Formula & Symmetry & Case & Theory & Result \\
\hline
Cr$_3$N$_2$ & R-3c, No. 167 & - & r²SCAN & density of states within about 0.4 eV of the Fermi level 0.978 states/eV per atom \\
Ti$_3$Ru$_4$Al & Pmmm, No. 47 & neutral Ti vacancy (14-fold site), 32-atom cell & BEEF-vdW & density of states within about 0.4 eV of the Fermi level 0.579 states/eV per atom \\
CrTa2NbC4 & R3m & W substituting for Nb, 1 in 4 & OFR2 & density of states within about 0.4 eV of the Fermi level 0.363 states/eV per atom; spin polarisation near the Fermi level 6.48 %; net spin moment of the cell 7.884 μB; largest spin moment on one atom 2.285 μB \\
Ir$_2$RhGa$_6$ & P-3m1, No. 164 & neutral Ga antisite on the Rh site, 36-atom cell & r2SCAN+SOC & density of states within about 0.4 eV of the Fermi level 0.411 states/eV per atom \\
RuPt2Ni2Al5 & P4mm & neutral Pt vacancy (next to 8 Al, 1 Ni, 4 Pt and 1 Ru), 40-atom cell & r²SCAN & density of states within about 0.4 eV of the Fermi level 0.394 states/eV per atom \\
Ti$_2$IrRh$_9$ & P4/mmm, No. 123 & neutral Rh vacancy (site 2 of 4), 48-atom cell & GGA-PBEsol & density of states within about 0.4 eV of the Fermi level 0.951 states/eV per atom \\
MgAgZn$_2$Se$_4$ & I-42m, No. 121 & Au-for-Zn substitution, 1 in 8 & r2SCAN+SOC & density of states within about 0.4 eV of the Fermi level 0.512 states/eV per atom \\
Ni3Sn2Sb & Cmcm & - & GGA-PBEsol & density of states within about 0.4 eV of the Fermi level 0.479 states/eV per atom \\
Sc$_3$MgO & Pm-3m, No. 221 & - & HSE06 & density of states within about 0.4 eV of the Fermi level 0.453 states/eV per atom; shear modulus (Hill average) 70.01 GPa; Young's modulus (Hill average) 167.1 GPa; elastic constant C11 162.3 GPa; elastic constant C12 55.21 GPa; elastic constant C44 83.78 GPa \\
Y$_4$Ir$_7$Ge$_6$ & Im-3m, No. 229 & Sn-for-Ge substitution, 8.33% Sn & HSE06 & density of states within about 0.4 eV of the Fermi level 0.283 states/eV per atom \\
Fe$_9$Co$_2$Pt & P4/mmm, No. 123 & - & LDA & density of states within about 0.4 eV of the Fermi level 0.950 states/eV per atom; spin polarisation near the Fermi level -19.38 %; largest spin moment on one atom 2.533 μB \\
YRhBC & P4/nmm, No. 129 & neutral Rh vacancy, 32-atom cell & optB86b-vdW & density of states within about 0.4 eV of the Fermi level 0.383 states/eV per atom \\
Mn$_2$IrSi & F-43m, No. 216 & - & GGA-PBEsol & density of states within about 0.4 eV of the Fermi level 0.649 states/eV per atom; spin polarisation near the Fermi level 82.35 %; largest spin moment on one atom 2.849 μB \\
TaMo$_2$Si$_2$C$_5$ & P3m1, No. 156 & neutral C vacancy (site 4 of 5), 40-atom cell & GGA-PBEsol & density of states within about 0.4 eV of the Fermi level 0.519 states/eV per atom \\
Ir (iridium) & - & substitutional Ag atom, 1.85% Ag & GGA-PBEsol & density of states within about 0.4 eV of the Fermi level 0.918 states/eV per atom \\
Cu$_2$ZnSnSe$_3$Te & Cm, No. 8 & Au-for-Zn substitution, 1 in 4 & GGA-PBEsol & density of states within about 0.4 eV of the Fermi level 0.246 states/eV per atom \\
MnAg$_8$Cu$_2$ & C2/m, No. 12 & - & HISS & density of states within about 0.4 eV of the Fermi level 0.228 states/eV per atom; spin polarisation near the Fermi level -5.71 %; largest spin moment on one atom 4.636 μB \\
WRu$_3$Si$_2$ & P4/mmm, No. 123 & Ge-for-Si substitution, 25% Ge & r²SCAN & density of states within about 0.4 eV of the Fermi level 0.407 states/eV per atom \\
La3AlO & Cmcm & Zr substituting for La (15-fold site), 1 in 18 & HSE06 & density of states within about 0.4 eV of the Fermi level 0.622 states/eV per atom \\
Hf$_2$Nb$_2$CN$_3$ & P4/mmm, No. 123 & - & v2-sregTM & density of states within about 0.4 eV of the Fermi level 0.413 states/eV per atom \\
Pt$_2$STe$_3$ & C2/m, No. 12 & - & rVV10 & density of states within about 0.4 eV of the Fermi level 0.328 states/eV per atom \\
InBiO2 & R-3m & - & HSE03 & density of states within about 0.4 eV of the Fermi level 0.118 states/eV per atom \\
Sc$_9$Ga$_3$O$_2$ & P-3m1, No. 164 & neutral Sc vacancy (14-fold site), 28-atom cell & r2SCAN+SOC & density of states within about 0.4 eV of the Fermi level 0.820 states/eV per atom \\
Sc3RuCoAl3Ga & P-6 & - & r²SCAN & density of states within about 0.4 eV of the Fermi level 0.528 states/eV per atom; energy of mixing from Sc3RuCoGa4 and Sc3RuCoAl4 in the P-6 structure -40.82 meV/atom \\
AlB2-type NbB2 & P6/mmm & Ga substituting for Nb, 6.25% Ga & GGA-PBEsol & density of states within about 0.4 eV of the Fermi level 0.332 states/eV per atom \\
Mg$_2$YPd$_3$ & P4/mmm, No. 123 & neutral Y vacancy, 24-atom cell & HSE06 & density of states within about 0.4 eV of the Fermi level 0.352 states/eV per atom \\
MnRh$_2$TeO$_8$ & P2/m, No. 10 & - & optB88-vdW & density of states within about 0.4 eV of the Fermi level 0.409 states/eV per atom; spin polarisation near the Fermi level -0.19 %; largest spin moment on one atom 2.185 μB \\
TiCuAu$_8$ & C2/m, No. 12 & - & GGA-PBEsol & density of states within about 0.4 eV of the Fermi level 0.442 states/eV per atom; energy of mixing from TiAu9 and TiCu9 in the C2/m structure -24.86 meV/atom \\
Sn6GeSi5 & Pm & Ga substituting for Si (site 3 of 5), 1 in 10 & LDA & density of states within about 0.4 eV of the Fermi level 0.169 states/eV per atom \\
La$_4$AgZn$_3$ & P4/mmm, No. 123 & Zr-for-La substitution (next to 4 Ag, 6 La and 4 Zn), 1 in 16 & HSE03 & density of states within about 0.4 eV of the Fermi level 0.857 states/eV per atom \\
Rh$_2$NiZn$_3$ & P4/mmm, No. 123 & - & vdW-DF-C09 & density of states within about 0.4 eV of the Fermi level 0.651 states/eV per atom \\
SrY$_2$Ag$_2$Al$_7$ & R-3m, No. 166 & Ga-for-Al substitution (7-fold site), 1 in 28 & HSEsol & density of states within about 0.4 eV of the Fermi level 0.322 states/eV per atom \\